First-principles data

Task: estimate the r2SCAN result for LaTa2Ru3 [P6/mmm, no. 191].
Answer: crystallographic density Dx 11.57 g/cm³, E_hull (compound itself excluded from the hull) 110 meV atom⁻¹, energy of cohesion 6.74 eV per atom and DOS(EF) 0.29 per eV per atom